{"compound": "cubic IrBi3", "space_group": "Im-3, no. 204", "method": "r2SCAN, with independent particles", "imaginary part of the film's refractive index at 193 nm": 2.09, "index of refraction of the film at 193 nm": 1.11, "film thickness required to reach an optical density of 3 at 193 nm [nm]": 54}
{"compound": "triclinic Hf3TiO8", "space_group": "P-1, no. 2", "method": "Boltzmann equation in r2SCAN", "proportion of κL due to wave-like phonon tunnelling at 300 K (Boltzmann equation, r2SCAN) [%]": 14.00, "max-to-min anisotropy ratio of the phonon thermal conductivity at 300 K from r²SCAN BTE calculations": 1.23, "lowest directional κL at 300 K (r2SCAN, phonon BTE) [W m-1 K-1]": 4.13, "average phonon linewidth-to-frequency ratio at 300 K from the Boltzmann transport equation with r2SCAN [%]": 2.30, "isotropic average of the lattice thermal conductivity at 300 K at the r2SCAN level [W m-1 K-1]": 4.54}
{"compound": "trigonal CoPd2F9", "space_group": "P-3, no. 147", "method": "r²SCAN", "maximum atomic magnetic moment μ_max [μB]": 2.68, "μ0M [T]": 0.32, "magnetic energy difference ΔE = E_other − EFM (lowest-energy other order) [meV per magnetic atom]": 6}
{"compound": "hexagonal Sr2Ga3Al", "space_group": "P-6m2, no. 187", "method": "phonons alone in r2SCAN, at 300 K", "conduction-electron mean free path at 300 K calculated with r2SCAN plus any correction for spin-orbit interaction [nm]": 7.9, "r2SCAN electron-phonon resistivity at 300 K, SOC-corrected where applicable [μΩ cm]": 30.11}
{"compound": "monoclinic AgZnGaSe3 (112) surface", "space_group": "Cm, no. 8", "method": "r²SCAN", "surface energy σ [J/m^2]": 0.37}
{"compound": "rhombohedral Sc2SnTe4 (0001) surface", "space_group": "R-3m, no. 166", "method": "r2SCAN+rVV10", "surface energy σ [J/m^2]": 0.14}
{"compound": "double perovskite barium magnesium tungstate (111) surface", "method": "r2SCAN+rVV10", "surface energy σ [J/m^2]": 1.46}
{"compound": "Ag3Se4Cl", "space_group": "R3m", "method": "HSE06", "calculated direct band gap [eV]": 1.48}
{"compound": "cubic calcium ferrite", "space_group": "Fd-3m, no. 227", "method": "r2SCAN+U", "D_calc [g/cm3]": 4.20, "formation energy ΔEcp relative to the most competing phases [meV/atom]": 84, "expt.": "CaFe2O4 (Pnma): density = 4.68 g/cm³"}
{"compound": "monoclinic Li2Ga7", "space_group": "Cm, no. 8", "method": "r²SCAN", "dh [pC/N]": 1.7, "maximum shear piezoelectric coefficient [pC/N]": 4.5, "max. thickness-shear k² [%]": 0.3}
{"compound": "tetragonal TaMn3Pd12", "space_group": "P4/mmm, no. 123", "method": "r²SCAN", "D_calc [g/cm3]": 11.26, "formation energy ΔEcp relative to the most competing phases [meV/atom]": 11, "atomisation energy per atom [eV atom⁻¹]": 4.59, "density of states at the Fermi level [per eV per atom]": 0.52}
{"compound": "tetragonal Zr2MoSi2", "space_group": "P4/mbm, no. 127", "method": "phonons alone in r2SCAN, at 300 K", "conduction-electron mean free path at 300 K calculated with r2SCAN plus any correction for spin-orbit interaction [nm]": 9.0, "r2SCAN electron-phonon resistivity at 300 K, SOC-corrected where applicable [μΩ cm]": 42.74}